DFT results

Crystal; Symmetry; System; Theory; Remark; Result; observed
GaSe; P-6m2; -; DFT (r2SCAN); -; mean electron mass 0.15 electron masses; GaSe (phase not stated): electron mass 0.17 m_e (in the basal plane, direct-gap conduction band minimum)
pyrochlore La₂Ti₂O₇; Fd3̄m, #227; -; DFT (r2SCAN); -; "shear modulus 94 GPa; Young's modulus 243 GPa"; -
(101̄2)-oriented BaPtSb surface; P6₃/mmc, #194; -; DFT (r2SCAN); -; surface energy 0.63 J/m²; -
8H-ZnS; -; -; hybrid DFT (HSE06); -; calculated band gap 3.39 eV; band gap 3.83 eV (8H)
La₃GeC; Pnma, #62; -; DFT (r2SCAN); -; energy of formation -0.54 eV per atom; -
(001)-oriented ZrCo₂Si₂ surface; I4/mmm, #139; -; DFT (r2SCAN); -; adsorption energy of whole H2 in r2SCAN -0.29 eV; -
Pb2La2O7; Fd-3m; -; hybrid DFT (HSE06); -; calculated band gap 2.14 eV; -
La₈CuTe₇; Fm3̄m, #225; -; r2SCAN+rVV10; -; energy of formation -1.61 eV per atom; -
CsRb₃InHf₂ZrSbO₁₂; P1, #1; -; DFT (PBEsol); -; net moment 0.00 μB per atom; -
Bi₂Mo₃O₁₂; Pba2, #32; -; DFT (r2SCAN); -; "electron self-trapping energy 0.83 eV; depth of the self-trapped electron's level 1.96 eV; self-trapping energy of an electron on a metal or metalloid 0.83 eV"; -
ZrGeTe; P4/nmm, #129; -; r2SCAN+rVV10; -; "shear modulus 42 GPa; Young's modulus 99 GPa"; -
GaAlGe₂Se₂; R3m, #160; -; hybrid DFT (HSE06); -; "calculated least direct gap 1.29 eV; calculated band gap with spin-orbit coupling 1.18 eV"; -
Ba₂₄Zr₃RuO₃₁S; P4mm, #99; -; DFT (r2SCAN); -; energy above competing phases 78 meV/atom; -
Mn₅AlB₄; Pmmm, #47; -; DFT (r2SCAN); -; bulk modulus 139 GPa; -
Zr2ZnGa5; I4/mmm; (101) surface; DFT (r2SCAN); -; surface energy 1.39 J/m²; -
PbSn₆GeTe₈; Fm3̄m, #225; -; hybrid DFT (HSE06); without spin-orbit coupling; calculated band gap 0.10 eV; -
ZnAl₂SiP₄; I4̄2m, #121; -; DD-r2SCANH with spin-orbit coupling; -; calculated band gap 2.32 eV; -
(112)-oriented Ba₅Pt₂Ga₂O₅ surface; P4/mmm, #123; -; DFT (r2SCAN); -; surface energy 0.64 J/m²; -
SrPdF₆; R3̄, #148; -; DFT (r2SCAN); -; calculated band gap 2.71 eV; -
pyrite-type PtBi₂; Pa3̄, #205; -; DFT (r2SCAN); -; "density 13.13 g/cm³; energy above competing phases 13 meV/atom; cohesive energy 3.68 eV/atom; states at Fermi level 0.28 per eV per atom"; density 13.526 g/cm³ (pyrite, 298 K)
Hf₂Zr₅B₄N₄; P6₃/mmc, #194; -; DFT (r2SCAN); -; "density 8.41 g/cm³; cohesive energy 7.15 eV/atom; states at Fermi level 0.201 per eV per atom"; -
MgAl2Si10O24; Cm; -; hybrid DFT (HSE06); -; calculated band gap 6.65 eV; -
TiNbIr₂B₅; P3̄m1, #164; -; DFT (r2SCAN); -; "density 10.49 g/cm³; energy above competing phases 113 meV/atom; cohesive energy 6.87 eV/atom; states at Fermi level 0.39 per eV per atom"; -
Li₃Cd₂₈VSe₃₂; P4̄2m, #111; -; r2SCAN+rVV10; -; volume 27.8 Å³ per atom; -